Calculated properties

At the r2SCAN+rVV10 level, a surface Ni atom (bonded to 4 Si, and to N of the adsorbate; 0.3 Å above the adsorbate-free surface's top heavy atom) beside intact adsorbed N2 on clean NiSi(010) surface (indexed in Pnma with b as the shortest axis) (adsorbed at an areal density of 0.89/nm²) (remark: the thin slab distorts; the surface is metastable, as it has a lower form) shows a shortest Ni–Si bond length of 2.27 Å, a distance from Ni to its farthest bonded Si neighbor of 2.38 Å and a substrate–adsorbate bond distance d(Ni–N) of 1.87 Å.